With DFT (r2SCAN), we obtain for a Zn atom (bonded to 4 O; 3.56 Å from the defect) at interstitial H (charge -1; as H on metal; nearest metals In at 1.8 Å, In at 2.2 Å, In at 2.8 Å, In at 3.0 Å and In at 3.3 Å) in amorphous In-Zn oxide (In:Zn = 5:1) (remark: such values missed their lab check; a learned potential made the glass; the structure isn't a minimum in HSE06; usually not the lowest form at this charge) a nuclear quadrupole coupling constant C_Q of ⁶⁷Zn of -14.7 MHz and a η (EFG) of 0.12.
With r²SCAN on r²SCAN+rVV10 geometries, we obtain for a C atom (in C3H7O; bonded to 3 H and C; one of 2 alike) of the adsorbed product of the step Ti(OiPr)4 → Ti(OiPr)3* + OiPr* on clean monoclinic HfO2(-111) slab (coverage 0.76 per nm²) (remark: the product may have lower forms) a C Bader charge (ground state) of 0.00 e, a C Bader charge (core-hole state, incl. hole charge) of -1.10 e, a Bader electrons gained by the adsorbate upon core-hole creation (overestimates the charge transfer) of 0.14 and a range (max − min) of C 1s shifts over like atoms in the initial-state approximation of 0.29 eV.
With r²SCAN+rVV10, we obtain for a C atom (bonded to 2 H, C and S) of intact adsorbed BuSH on bare, distorted (100) surface of cubic TaN (coverage 0.65 per nm²) (remark: the thin slab distorts; the surface is metastable, as it has a lower form) an interatomic distance between bonded C and H atoms of 1.09 Å, a length of the C–C bond of 1.52 Å, an interatomic distance between bonded C and S atoms of 1.83 Å and a height above the topmost non-hydrogen atom of the adsorbate-free surface of 2.6 Å.
Calculations on an unsupported 3-cation-layer Hf0.5Zr0.5O2 (-111) slab cleaved from the monoclinic P21/c phase (Hf and Zr in alternate planes, with 4 × (O replaced by 2 F) on each face per 44 Å² cell) with r²SCAN+rVV10 (remark: not checked against measurements; the k-mesh can miss a band edge) yield an E_vac − E_VBM at the surface with the higher E_vac of 9.84 eV, a surface ionization potential on the side where the vacuum level lies lower of 9.80 eV, an electron affinity (E_vac − EC), higher-E_vac face of 4.86 eV and an electron affinity relative to the lower of the film's two vacuum levels of 4.81 eV.
With PBEsol on r²SCAN geometries, we obtain for Zr migration by the vacancy mechanism in NbSi2 (P6222) (on Nb's site, paired with a vacancy of Nb) (remark: not checked against measurements) a vacancy–solute binding energy, positive for attraction of 0.12 eV.
With RPBE on r²SCAN geometries, we obtain for substitutional indium on an tungsten site in a-W4N (mean over sites) (remark: not checked against measurements; a learned potential made the glass; only 1 site gave a value; sites were chosen for an easy hop of the host's atom) a hopping barrier to a neighbouring vacant W site of 0.24 eV and a relative activation energy for vacancy hopping vs W (barrier difference less binding) of -1.77 eV.
With r²SCAN+rVV10, we obtain for EtSH adsorbed on α-quartz SiO2(10-10) with 7.6 vicinal silanols per nm² (coverage 0.76 per nm², intact) a Bader net charge on the adsorbed molecule or its fragments of 0.07 e and a vacuum energy level shift on adsorption of -0.31 eV.
Calculations on an O atom (bonded to 3 In and 1 Zn; 2.62 Å from the defect) at interstitial H (charge -1; as a hydroxyl; nearest metals Zn at 2.3 Å, Zn at 2.4 Å, Zn at 2.7 Å, In at 2.7 Å and In at 3.0 Å) in amorphous ternary oxide containing indium and zinc in a mole ratio of 2 to 1 with HSE06 on r²SCAN geometries (remark: such values missed their lab check; a learned potential made the glass; it may ionize in a larger cell; metals trap two of the electrons, and in HSE06 such forms are almost never as stable as charge +1) yield a NQCC C_Q for ¹⁷O of 2.58 MHz.